DFT results

[r²SCAN+rVV10] amorphous HfO₂ surface with F at an areal density of 6.7 atoms/nm², surface Hf atom (bonded to 6 O, and to F of the adsorbate; 3.7 Å below the adsorbate-free surface's top heavy atom) beside intact adsorbed MoF6, coverage 0.84 per nm² (remark: one small patch, and a learned potential made the glass; the surface is metastable, as it has a lower form; a bond of the surface opens): shortest bond length Hf-O = 2.00 Å, longest bond length Hf-O = 2.30 Å, bond length Hf-F (to the adsorbate) = 2.20 Å